Te-substitutional Mo in freestanding ML 2H-MoTe2
functional: HSE06
remark: such values missed their lab check
transition level above valence band (+2/+1): -0.38 eV
transition level below conduction band (+2/+1): 1.95 eV
transition level relative to the vacuum level (+2/+1): -5.60 eV
transition level above valence band (+1/0): 0.29 eV
transition level below conduction band (+1/0): 1.28 eV
transition level relative to the vacuum level (+1/0): -4.93 eV

rutile MgF2, P_{i} defect
functional: DD-RSH-CAM
remark: a lower state may be missing; an unsure finite-size correction; the host's gap may be too wide; this method missed its lab check
transition level above valence band (+5/+3): 6.26 eV
transition level below conduction band (+5/+3): 7.94 eV

interstitial oxygen in amorphous gallium zinc oxide (Ga:Zn = 5:1), peroxo species when q = 0, r(O–Ga) = 1.93, 1.95 Å and, for the partner atom, r(O′–Ga) = 2.02, 2.04 Å
functional: HSE06
remark: a learned potential made the glass; not checked against measurements, and a related check on crystals missed; one site in one model; includes a lasting rearrangement of the glass
transition level above valence band (0/-2): 1.57 eV

diamond cubic Si (space group Fd-3m, no. 227), O_{Si} defect, lowest-energy configuration for each charge state
functional: r2SCAN
transition level above valence band (0/-1): 0.64 eV
pressure coefficient of the transition level's height above the valence band (0/-1): 13 meV/GPa
pressure coefficient of the transition level's depth below the conduction band (0/-1): -30 meV/GPa
measured: Si (Fd-3m): defect level above the valence band 0.03 eV (for O, acceptor)

zinc-blende GaP (space group F-43m, no. 216), Ru_{i} defect
functional: r2SCAN with HSE06 band edges
remark: a lower state may be missing; less sure for a partly filled d or f shell
transition level above valence band (+2/+1): 0.53 eV
transition level below conduction band (+2/+1): 1.73 eV
transition level above valence band (+1/0): 0.93 eV
transition level below conduction band (+1/0): 1.33 eV
transition level above valence band (0/-2): 1.83 eV
transition level below conduction band (0/-2): 0.43 eV

Sn_i (intralayer) in free-standing monolayer 1T-SnS2
functional: dielectric-dependent range-separated hybrid r2SCAN
remark: the same atoms are lower as another defect; such values missed their lab check
transition level above valence band (+2/+1): 1.81 eV
transition level below conduction band (+2/+1): 1.77 eV
transition level relative to the vacuum level (+2/+1): -6.21 eV
transition level above valence band (+1/0): 2.19 eV
transition level below conduction band (+1/0): 1.39 eV
transition level relative to the vacuum level (+1/0): -5.83 eV

In interstitial in a-Si4O5N2, most stable site in each amorphous cell, cell-averaged
functional: DD-PBE0 on r2SCAN geometries
remark: not checked against measurements; a learned potential made the glass
transition level above valence band (+3/+2): 1.25 eV
transition level above valence band (+2/+1): 1.76 eV

a vacancy of Te beside a vacancy of Te in the same plane in free-standing monolayer GaTe
functional: r2SCAN+rVV10
remark: the same atoms are lower as another defect; such values missed their lab check
transition level above valence band (+2/+1): -0.28 eV
transition level below conduction band (+2/+1): 2.13 eV
transition level relative to the vacuum level (+2/+1): -5.82 eV

beta-Si3N4 (space group P63/m), Mg on Si's site next to O on N's site, in its lowest form at each charge
functional: HSE06
remark: not checked against measurements
transition level above valence band (+1/0): 0.03 eV
pressure coefficient of the transition level's height above the valence band (+1/0): -4 meV/GPa
pressure coefficient of the transition level's depth below the conduction band (+1/0): 18 meV/GPa

adatom of H on the Se face on free-standing monolayer MoSSe (Janus 2H)
functional: HSE06
remark: the same atoms are lower as another defect; such values missed their lab check
transition level above valence band (+1/0): 0.87 eV
transition level below conduction band (+1/0): 1.24 eV
transition level relative to the vacuum level (+1/0): -5.20 eV
transition level above valence band (0/-1): 1.81 eV
transition level below conduction band (0/-1): 0.30 eV
transition level relative to the vacuum level (0/-1): -4.26 eV

Mo-substitutional Pt in freestanding ML 2H-MoS2
functional: dielectric-dependent range-separated hybrid r2SCAN
remark: such values missed their lab check
transition level above valence band (+2/+1): -0.14 eV
transition level below conduction band (+2/+1): 2.90 eV
transition level relative to the vacuum level (+2/+1): -6.80 eV
transition level above valence band (+1/0): 0.85 eV
transition level below conduction band (+1/0): 1.90 eV
transition level relative to the vacuum level (+1/0): -5.81 eV

an adatom of Ni on free-standing monolayer 1T-HfSe2
functional: dielectric-dependent range-separated hybrid r2SCAN
remark: the same atoms are lower as another defect; such values missed their lab check
transition level above valence band (+1/0): 0.71 eV
transition level below conduction band (+1/0): 1.34 eV
transition level relative to the vacuum level (+1/0): -5.78 eV